DFT results

BaPdIrO₆ in P312, #149 by HSE06 hybrid DFT => electronic permittivity 6.49, refractive index 2.55, birefringence 0.862, reflectance below the gap 0.190, electronic polarisability 21.1 Å³ per formula unit
CaLaPS in R3m, #160 by r²SCAN and r²SCAN+rVV10 => electronic permittivity 7.58, ionic permittivity 11.6, refractive index 2.75, birefringence 0.187, reflectance below the gap 0.218, electronic polarisability 16.8 Å³ per formula unit
Ca₂In₂O₅ in Ima2, #46 by r2SCAN meta-GGA => electronic permittivity 3.91, ionic permittivity 9.30, refractive index 1.98, birefringence 0.021, reflectance below the gap 0.108, electronic polarisability 15.0 Å³ per formula unit
anti-bixbyite Ca₃N₂ by r2SCAN meta-GGA => electronic permittivity 5.37, ionic permittivity 6.95, refractive index 2.32, birefringence 0.000, reflectance below the gap 0.158, electronic polarisability 13.1 Å³ per formula unit
BiTaO4 in Pnna by r2SCAN meta-GGA => electronic permittivity 5.35, ionic permittivity 52.1, refractive index 2.31, birefringence 0.063, reflectance below the gap 0.157, electronic polarisability 11.8 Å³ per formula unit
Rb2PO3F in Pnma by r2SCAN meta-GGA => electronic permittivity 2.23, ionic permittivity 3.74, refractive index 1.49, birefringence 0.024, reflectance below the gap 0.039, electronic polarisability 8.81 Å³ per formula unit
MnTe₆O₁₃ in R3̄, #148 by HSE06 hybrid DFT => electronic permittivity 4.55, refractive index 2.13, birefringence 0.125, reflectance below the gap 0.131, electronic polarisability 38.3 Å³ per formula unit
Li3SbO4 in P2/c by HSE06 hybrid DFT => electronic permittivity 3.21, refractive index 1.79, birefringence 0.106, reflectance below the gap 0.080, electronic polarisability 7.62 Å³ per formula unit
GeAs₄S₈ in F4̄3m, #216 by r2SCAN meta-GGA => electronic permittivity 10.4, ionic permittivity 20.3, refractive index 3.22, birefringence 0.000, reflectance below the gap 0.277, electronic polarisability 53.5 Å³ per formula unit
Cs₂Cu₂TiSe₄ in P4₂/mcm, #132 by HSE06 hybrid DFT => electronic permittivity 5.24, refractive index 2.29, birefringence 0.226, reflectance below the gap 0.154, electronic polarisability 33.8 Å³ per formula unit
tetragonal ZrF₄ by HSE06 hybrid DFT => electronic permittivity 2.57, refractive index 1.60, birefringence 0.003, reflectance below the gap 0.054, electronic polarisability 4.98 Å³ per formula unit; vs observed: ZrF4 (monoclinic, C2/c): refractive index = 1.59 (at 589 nm, single value)
MgZn₂MnS₄ in I4̄2m, #121 by r²SCAN and HSE06 => electronic permittivity 4.71, ionic permittivity 2.92, refractive index 2.17, birefringence 0.005, reflectance below the gap 0.136, electronic polarisability 22.1 Å³ per formula unit